DFT results

Calculations on a lone rhodium adatom at an A step on Rh(111) whose edge has tungsten in every second site with transition-state theory on r2SCAN+rVV10 with PBEsol's prefactor (remark: this method missed its lab check on barriers; the slab's magnetism may be an artefact; the added element's arrangement is assumed) yield a periphery-diffusion hopping rate per path along the foot of the step at 25 °C of 1.1e-07 s⁻¹, a periphery-diffusion hopping rate per path along the foot of the step at 100 °C of 0.00093 s⁻¹, a periphery-diffusion hopping rate per path along the foot of the step at 250 °C of 29 s⁻¹ and a periphery-diffusion hopping rate per path along the foot of the step at 400 °C of 8900 s⁻¹.
Calculations on a single Cu adatom at a close-packed step on Cu(100) with 50% Co in the edge row, at every other site with transition-state theory on RPBE with PBEsol's prefactor (remark: the same calculation in r2SCAN+rVV10 missed its lab check on barriers; the added element's arrangement is assumed) yield a periphery-diffusion hopping rate per path along the foot of the step at 25 °C of 3.6e+07 s⁻¹, a periphery-diffusion hopping rate per path along the foot of the step at 100 °C of 3.7e+08 s⁻¹, a periphery-diffusion hopping rate per path along the foot of the step at 250 °C of 5.2e+09 s⁻¹ and a periphery-diffusion hopping rate per path along the foot of the step at 400 °C of 2.2e+10 s⁻¹.
With transition-state theory on RPBE with PBEsol's prefactor, we obtain for a single Ir adatom at a B step (with a triangular microfacet), with Ru in every second site of its edge, of Ir(111) (remark: the same calculation in r2SCAN+rVV10 missed its lab check on barriers; the added element's arrangement is assumed) a periphery-diffusion hopping rate per path along the foot of the step at 25 °C of 0.011 s⁻¹, a periphery-diffusion hopping rate per path along the foot of the step at 100 °C of 7.3 s⁻¹, a periphery-diffusion hopping rate per path along the foot of the step at 250 °C of 12000 s⁻¹ and a periphery-diffusion hopping rate per path along the foot of the step at 400 °C of 690000 s⁻¹.
With transition-state theory on r2SCAN+rVV10, we obtain for a lone aluminum adatom at an A step on Al(111) whose edge has germanium in every second site (remark: this method missed its lab check on barriers; the adatom is metastable, as it's lower once it enters or rearranges the surface; the added element's arrangement is assumed) a periphery-diffusion hopping rate per path along the foot of the step at 25 °C of 130000 s⁻¹, a periphery-diffusion hopping rate per path along the foot of the step at 100 °C of 4.5e+06 s⁻¹, a periphery-diffusion hopping rate per path along the foot of the step at 250 °C of 2.6e+08 s⁻¹ and a periphery-diffusion hopping rate per path along the foot of the step at 400 °C of 2.4e+09 s⁻¹.